{"compound": "restructured a-Al2O3 with F after adsorption of 5.4 HF molecules per nm²", "system": "simulation cell with a 1.11 nm² cross-section parallel to the surface", "method": "RPBE//r2SCAN+rVV10", "remark": "a rebuilt layer, which a real surface needn't reach; one patch of a glass that a learned potential made", "ΔE_vac vs. the unmodified surface (referenced to the potential deep in the slab) [eV]": -0.78}
{"compound": "β-Si3N4(0001) with a mixed termination of 6.0 NH2 nm⁻² and 6.0 NH nm⁻²", "system": "etch step (*N)2(*NH)Si(OCH3) + HF(g) + H2O(g) → (*N)2SiF(OCH3)···*NH2 + H2O(g) (HF adding across the Si-N back bond (to *NH), with H2O as the proton's relay), computational cell spanning 1.50 nm² in the surface plane", "method": "r2SCAN+rVV10", "calculated energy gap E_g of the thin slab with its surface states prior to the reaction [eV]": 3.76, "calculated thin-slab E_gap incl. surface states after reaction and desorption of any volatile product [eV]": 3.67}
{"compound": "electron-induced loss of a singly charged hydrogen cation from gas-phase MnH(CO) leaving neutral Mn(CO) and 2 free electrons", "method": "PBE0-D3(BJ)//ωB97X-D3(BJ)", "remark": "not checked against measurements; a ligand is only loosely held, with no true bond", "thermochemical reaction threshold ΔE(0 K) [eV]": 16.24}
{"compound": "gaseous IF2⁺", "system": "singlet, cation of: iodine difluoride", "method": "ωB97X-D3(BJ)", "zero-point energy [eV]": 0.107}
{"compound": "180° ferroelectric domain wall lying in the (10-10) plane of wurtzite MgS", "system": "zigzag polarity-inversion boundary (IDB*), +3% strain along both axes perpendicular to the polar axis", "method": "HSE06 on r2SCAN+rVV10 geometries", "remark": "not checked against measurements; small changes of the gap are unreliable", "calculated E_gap (of a single domain, on the supercell's k-mesh) [eV]": 4.13, "calculated E_gap (with the walls, on the supercell's k-mesh) [eV]": 4.10, "valence-band edge shift with respect to the single domain [eV]": 0.04, "conduction-band edge shift relative to a single domain [eV]": 0.00}
{"compound": "amorphous Ga-Zn oxide (Ga:Zn = 1:5)", "system": "O atom (neighbours Ga at 1.81 Å (which has 4 O), Zn at 1.90 Å (4 O), Zn at 1.95 Å (3 O); 2.83 Å from the defect) at an O vacancy (charge +1; the missing O was bonded to 1 Ga and 3 Zn; nearest metals Zn at 1.4 Å, Zn at 2.1 Å, Zn at 2.2 Å, Ga at 2.3 Å and Zn at 3.4 Å)", "method": "HSE06 on r2SCAN geometries", "remark": "not checked against measurements; a learned potential made the glass; this form is never the stable one in HSE06", "isotropic hyperfine interaction constant of the ¹⁷O nucleus [MHz]": -38.0, "principal ¹⁷O hyperfine coupling constant of smallest magnitude [MHz]": -29.8, "intermediate-magnitude principal value of the ¹⁷O hyperfine tensor [MHz]": -30.0, "largest-magnitude principal component of the oxygen-17 hyperfine interaction [MHz]": -54.3}
{"compound": "isolated neutral Sc–Mn diatomic system", "system": "lowest state found, impact parameter b = 0, vs. E_cm", "method": "scalar-relativistic ωB97M-V", "remark": "not checked against measurements", "minimum internuclear distance at a collision energy of 3 eV [Å]": 1.590, "minimum internuclear distance at a collision energy of 10 eV [Å]": 1.336, "minimum internuclear distance at a collision energy of 30 eV [Å]": 1.127, "minimum internuclear distance at a collision energy of 100 eV [Å]": 0.889, "minimum internuclear distance at a collision energy of 300 eV [Å]": 0.691, "minimum internuclear distance at a collision energy of 1000 eV [Å]": 0.4997}
{"compound": "CH4 adsorbed on H-terminated 4H-SiC(0001), with one H on each top Si atom", "system": "non-dissociative adsorption, θ = 1.02 nm⁻²", "method": "r2SCAN+rVV10", "net QTAIM charge of the adsorbate [e]": -0.01, "adsorption-induced vacuum level shift [eV]": -0.02}